Computed values

Formula	Symmetry	System	Functional	Result
orthorhombic AsSbSeTe$_{2}$	Imm2	-	PBE	calculated E$_{g}$ 0.0 eV
SnGe9	Imm2	-3% biaxial strain in the (100) plane, other dimensions held	PBE	mean density of states in a window of roughly ±0.2 eV centred on E$_{F}$ 0.025 states/eV per atom; energy difference ΔE with respect to the unstrained lattice 21.92 meV/atom; direction-averaged in-plane stress σ$_{ip}$ (positive for tension) -4.944 GPa